* Ir3Rh [Pm-3m], (111) surface, 8.8 Å film: r²SCAN work function Φ 5.45 eV
* MgYPd [P-62m], (10-10) surface, 19.2 Å film: GAM work function Φ 3.02 eV
* Ba3LaAg4 [P4/mmm], (110)-oriented surface, thickness t = 13.9 Å: HSE work function Φ 2.42 eV
* RuCoNi [C2/m], (100)-oriented surface, thickness t = 10.5 Å: HISS (remark: doubtful) work function Φ 3.84 eV
* MgLa2Y [C2/m], (100) surface, 13.1 Å film: HSE work function Φ 3.01 eV
* Ti3Ir2Pd [P4/mmm], (101)-oriented surface, thickness t = 11.1 Å: r2SCAN+SOC work function Φ 4.17 eV
* BaAgSi [P6_3/mmc], (11-20)-oriented surface, thickness t = 6.6 Å: DFT-LDA work function Φ 2.74 eV
* MoAl4 [I4/m], (110) surface, 9.3 Å film: HISS work function Φ 4.12 eV
* MnFeB3 [Cmcm], (001)-oriented surface, thickness t = 10.3 Å: r²SCAN work function Φ 5.17 eV
* Hf4TiN4 [I4/m], (001)-oriented surface, thickness t = 4.5 Å: GGA-PBEsol work function Φ 2.84 eV
* BaAu3Ge, (100) thin film, around 12 Å in thickness, indices relative to the ordered structure's axes: GGA-PBEsol work function Φ 3.82 eV
* Pd4Au3 [Immm], (001)-oriented surface, thickness t = 9.9 Å: HSE work function Φ 4.90 eV
* PdZn5, (010) thin film, roughly 12 angstroms thick: HSE work function Φ 4.33 eV
* Au4Cu3 [I4/mmm], (100)-oriented surface, thickness t = 7.3 Å: optPBE-vdW work function Φ 4.92 eV
* Ca3RhIn3Ge2, (10-10) thin film, thickness ≈ 13 Å, indices referred to the ordered cell, Y substituted for the outermost Ca: r²SCAN work function Φ 3.39 eV
* tin sesquisulfide (Sn2S3), Cl at the S position (ClS) (2-fold site) in a sheet, substituted fraction x = 1/18: GGA-PBEsol work function Φ 4.59 eV